Simulation summary

Crystal	System	Functional	Remark	Total electron ionization cross section at 12 eV [Å²]	Total electron ionization cross section at 15 eV [Å²]	Total electron ionization cross section at 20 eV [Å²]	Total electron ionization cross section at 30 eV [Å²]	Total electron ionization cross section at 50 eV [Å²]	Total electron ionization cross section at 70 eV [Å²]
gaseous SnF(NH2)3	name: triamidofluorotin	binary-encounter-Bethe (BEB) theory on Hartree-Fock orbitals with an ωB97M-V threshold	not checked against measurements	0.440	1.39	3.57	7.23	10.6	11.5
gaseous PFCl2	name: dichlorofluorophosphine	binary-encounter-Bethe (BEB) theory on Hartree-Fock orbitals with an ωB97M-V threshold	not checked against measurements	0.147	0.909	2.94	6.05	8.77	9.44
gaseous C2H3F	name: fluoroethylene	binary-encounter-Bethe (BEB) theory on Hartree-Fock orbitals with an ωB97M-V threshold	not checked against measurements	0.179	0.514	1.32	3.00	4.69	5.24
gaseous AlCl3(PMe3)	name: trichloro(trimethylphosphine)aluminium	binary-encounter-Bethe (BEB) theory on Hartree-Fock orbitals with an ωB97M-V threshold	not checked against measurements	0.363	2.75	8.18	15.9	22.1	23.2
gaseous GeBr3I	name: tribromoiodogermane	binary-encounter-Bethe (BEB) theory on Hartree-Fock orbitals with an ωB97M-V threshold	not checked against measurements	0.913	4.12	9.29	15.2	19.1	19.1
gaseous AlH3(PH3)	name: trihydrido(phosphine)aluminium	binary-encounter-Bethe (BEB) theory on Hartree-Fock orbitals with an ωB97M-V threshold	not checked against measurements	0.710	2.18	4.69	7.69	9.38	9.30
gaseous IrCl2	name: iridium dichloride	binary-encounter-Bethe (BEB) theory on Hartree-Fock orbitals with an ωB97M-V threshold	not checked against measurements; Hartree-Fock's electronic state may differ from DFT's	0.121	1.23	3.81	7.32	10.1	10.7
gaseous InCl3(NCMe)	name: (acetonitrile)trichloroindium	binary-encounter-Bethe (BEB) theory on Hartree-Fock orbitals with an ωB97M-V threshold	not checked against measurements	0.449	2.79	7.04	12.8	17.8	18.9
gaseous VOCl3	name: trichlorooxovanadium	binary-encounter-Bethe (BEB) theory on Hartree-Fock orbitals with an ωB97M-V threshold	not checked against measurements; Hartree-Fock's electronic state may differ from DFT's	0.0115	0.726	3.60	7.73	11.4	12.3
gaseous AsH2(NCO)	name: (isocyanato)arsine	binary-encounter-Bethe (BEB) theory on Hartree-Fock orbitals with an ωB97M-V threshold	not checked against measurements	0.307	1.06	2.68	5.35	7.63	8.21
gaseous Ge(tBu)Cl3	name: (tert-butyl)trichlorogermane	binary-encounter-Bethe (BEB) theory on Hartree-Fock orbitals with an ωB97M-V threshold	not checked against measurements	0.216	1.88	6.92	14.3	20.5	21.7
gaseous POCl	name: chlorooxophosphorus	binary-encounter-Bethe (BEB) theory on Hartree-Fock orbitals with an ωB97M-V threshold	not checked against measurements	0.0761	0.625	2.14	4.46	6.47	6.98
gaseous Nb(SiH3)F4	name: tetrafluoro(silyl)niobium	binary-encounter-Bethe (BEB) theory on Hartree-Fock orbitals with an ωB97M-V threshold	not checked against measurements; Hartree-Fock's electronic state may differ from DFT's	0.203	0.740	2.27	5.85	9.18	10.4
gaseous GeMeBr3	name: tribromo(methyl)germane	binary-encounter-Bethe (BEB) theory on Hartree-Fock orbitals with an ωB97M-V threshold	not checked against measurements	0.405	2.90	7.28	12.8	16.7	17.1
gaseous CF3CF=CHF	name: (Z)-1,2,3,3,3-pentafluoropropene	binary-encounter-Bethe (BEB) theory on Hartree-Fock orbitals with an ωB97M-V threshold	not checked against measurements	0.0884	0.346	0.943	3.47	6.76	8.26
gaseous NiF(OH)	name: fluoro(hydroxo)nickel	binary-encounter-Bethe (BEB) theory on Hartree-Fock orbitals with an ωB97M-V threshold	not checked against measurements; Hartree-Fock's electronic state may differ from DFT's	0.0492	0.320	1.18	2.80	4.51	5.24
gaseous Si(OMe)3(OEt)	name: ethoxytrimethoxysilane	binary-encounter-Bethe (BEB) theory on Hartree-Fock orbitals with an ωB97M-V threshold	not checked against measurements	0.150	1.40	5.25	12.3	19.0	21.0
gaseous ReOF3	name: trifluorooxorhenium	binary-encounter-Bethe (BEB) theory on Hartree-Fock orbitals with an ωB97M-V threshold	not checked against measurements; Hartree-Fock's electronic state may differ from DFT's	0.0546	0.196	0.861	3.23	5.84	6.98
gaseous MoSF4	name: tetrafluorosulfidomolybdenum	binary-encounter-Bethe (BEB) theory on Hartree-Fock orbitals with an ωB97M-V threshold	not checked against measurements; Hartree-Fock's electronic state may differ from DFT's	0.00979	0.535	1.77	4.88	8.10	9.37
gaseous AlCl2(SH)	name: dichloro(sulfanyl)aluminium	binary-encounter-Bethe (BEB) theory on Hartree-Fock orbitals with an ωB97M-V threshold	not checked against measurements	0.220	1.55	4.77	8.81	11.8	12.2